First-principles data

compound & system & method & remark & result \\
\hline
Si vacancy near the interface of a HfO$_2$/SiO$_2$ stack on Si(110) & at a depth of 6.5 Å in the Si from interface 1, between its upper (110) surface and SiO$_2$, site bound to 4 Si & TASK & one site in one model; a nearby site is lower; a lower state of another sort isn't counted; a broken-symmetry spin state; the same calculation in HSE06 missed its lab check & ε(0/-1) − E$_{VBM}$, Si 0.55 eV \\
H interstitial near the Si(001) interface with SiO$_2$ & 2.7 Å inside a-SiO$_2$ from interface 1, coordinated by 1 O (q = +1) or 1 Si (q = -1) & HSE06 hybrid DFT & one site in one model; one charge is only metastable; its depth differs with its charge; this method missed its lab check & ε(+1/0) − E$_{VBM}$, Si 1.50 eV; E$_C$ − E$_t$ (+1/0, Si) -0.37 eV; +1/0 trap level above the valence band edge of amorphous SiO$_2$ 5.14 eV; trap depth below the conduction band of amorphous SiO$_2$, +1/0 transition 2.33 eV \\
interstitial H near the interface of Si2N2O on Si(001) & 1.0 Å into the Si from interface 1, bonded to 1 Si at charge +1, bonded to 1 Si at charge -1 & HSE06 hybrid DFT & one site in one model; one charge is only metastable; includes a wider rearrangement of the stack; this method missed its lab check & ε(+1/0) − E$_{VBM}$, Si 3.23 eV; E$_C$ − E$_t$ (+1/0, Si) -2.10 eV; +1/0 trap level above the valence band edge of amorphous Si$_2$N$_2$O 4.73 eV; trap depth below the conduction band of amorphous Si$_2$N$_2$O, +1/0 transition 0.28 eV \\
a Si vacancy near the interface of HfO2 on Si(001) & 0.3 Å into the Si from interface 2, the lower (001) face of Si against HfO2, at a site bonded to 2 O + 2 Si & TASK & one site in one model; one charge is only metastable; the defect moves or rebonds away from this site; includes a wider rearrangement of the stack; the same calculation in HSE06 missed its lab check & ε(+2/+1) − E$_{VBM}$, Si 1.40 eV; ε(+1/0) − E$_{VBM}$, Si -1.21 eV \\
interstitial Si near the interface of Si4O5N2 on Si(001) & Δz = 1.6 Å into Si from interface 1, 5 Si bonded in the +2 state, 4 Si in the -1 state & r2SCAN meta-GGA & one site in one model; one charge is only metastable; the defect moves or rebonds away from this site; its depth differs with its charge; the same calculation in HSE06 missed its lab check & ε(+2/+1) − E$_{VBM}$, Si -0.18 eV \\
nitrogen vacancy near the interface of silicon (001) with Si$_3$N$_4$ & distance from interface 1 into the amorphous Si$_3$N$_4$: 3.7 Å & HSE06 hybrid DFT & one site in one model; this method missed its lab check & ε(+1/0) − E$_{VBM}$, Si 0.60 eV; ε(0/-1) − E$_{VBM}$, Si 0.75 eV \\
Si monovacancy near the interface between Al$_2$O$_3$ and Si(001) & 4.6 Å into the Si from interface 2, the lower (001) face of Si against Al2O3, at a site bonded to 4 Si & r2SCAN meta-GGA & one site in one model; a nearby site is lower; a lower state of another sort isn't counted; not converged with the cell's size; the same calculation in HSE06 missed its lab check & ε(-1/-2) − E$_{VBM}$, Si 0.55 eV \\